Calculated properties

- AsBiO4 (Cmcm): CHGNet 0.3.0 (machine-learned potential) bulk modulus 43 GPa
- HfSi4Ti2Zr (Pmmm): PET-OMAD-S (machine-learned potential) bulk modulus 125 GPa
- 2H-tungsten(IV) sulfide (P63/mmc): rev-vdW-DF2 bulk modulus 60 GPa [experiment: bulk modulus 61 GPa]
- CdMgO8V4 (F-43m): SevenNet-l3i5 (machine-learned potential) bulk modulus 146 GPa